CsK4 (space group C2/m) | r2SCAN | enthalpy of formation: 0.01 eV per atom
spinel ZnSc₂O₄ | PBEsol | enthalpy of formation: -3.00 eV per atom